Nb-Pt-Al compound NbPt3Al2 (space group P4/mmm), (101) facet, slab thickness = 13.7 Å by HSE06 (remark: doubtful: it includes the strain energy of another functional's geometry) => surface energy 2.1 J/m2
Au-Ag compound Au3Ag2 (space group P4/m), (110) facet, slab thickness = 13.5 Å by r2SCAN => density of states within about 0.2 eV of the Fermi level 0.302 states/eV per atom
Cs2In2As2O (space group C2/m) by PBEsol => bulk modulus 27 GPa
HfZr2STe5 (space group Cm) by HSE03 => theoretical band gap 0.0 eV
wolframite-type NiMoO4 (space group P2/c) by r2SCAN => lattice constant a 4.571 Å, lattice constant b 5.669 Å, lattice constant c 4.865 Å
Cu-Ga compound CuGa4 (space group P3121) by HSE06 => density of states within about 0.4 eV of the Fermi level 0.292 states/eV per atom
Cs3Rb2AuBi2 (space group R-3m), (10-10) surface, 9.1 Å film by optB88-vdW => theoretical band gap 0.0 eV
Sr3LaTa2Fe2O12 (space group P1) by r²SCAN+rVV10 => density of states within about 0.4 eV of the Fermi level 0.159 states/eV per atom, spin polarisation near the Fermi level -100 %, largest spin moment on one atom 3.843 μB
Zr3Ru4Ga (space group C2/m) by r2SCAN => volume 16 Å³/atom
Sn2Mo2S7Te (space group Cm) by r2SCAN => lattice constant a 12.88 Å, lattice constant b 6.991 Å, lattice constant c 7.527 Å
Tl2CuAsO4 (space group P21), P atom occupying an As lattice site (PAs), 1 out of 4 by evGW0@r²SCAN => theoretical widest gap near the Fermi level 3.263 eV, theoretical gap between filled and empty levels 3.263 eV
SrSbO2Cl(100) surface (space group Cmcm), slab thickness = 5.6 Å by PBEsol => electron affinity 4.0 eV
Mg-Zn-Ga compound Mg3ZnGa4 (space group Immm), (100) facet, slab thickness = 7.5 Å by r2SCAN => mean distance to the nearest neighbour 2.676 Å, distance between the film's outermost nuclei 6.044 Å, shortest distance between two atoms 2.567 Å
Hf4Nb2C3N3 (space group P2/m), neutral Hf-site vacancy (VHf) (site 2 of 2), 24-atom supercell, referenced to the pure elements by r²SCAN+D3(BJ) (remark: doubtful: it includes the strain energy of another functional's geometry) => formation energy 5.0 eV
rubidium vanadium nitride RbVN2 (space group I-42d) by PBEsol (remark: doubtful: the cell is unstable against strain in DFT) => elastic constant C11 123.4 GPa, elastic constant C12 15.71 GPa, elastic constant C13 44.18 GPa, elastic constant C33 95.70 GPa, elastic constant C44 -400.1 GPa
Ca4Zn2Al (space group R-3m), (0001) surface, 8.4 Å film by rMS-RPBEl (remark: doubtful: it includes the strain energy of another functional's geometry) => surface energy 0.4 J/m2